Simulation summary

With PBEsol on r²SCAN+rVV10 geometries, we obtain for r-TiO2 (rutile phase) ((111)-oriented film at 50% of the full misfit strain on RuO2, C2/m symmetry, axes of the ideal rutile cell, a ≤ b) (remark: not checked against measurements; its symmetry isn't settled) an average BEC of Ti along a of 6.28 e, a mean Ti BEC along b of 6.28 e, an avg. Ti Born effective charge (BEC, cc component) of 7.56 e, an average BEC of O along a of -3.14 e, a mean O BEC along b of -3.14 e and an avg. O Born effective charge (BEC, cc component) of -3.78 e.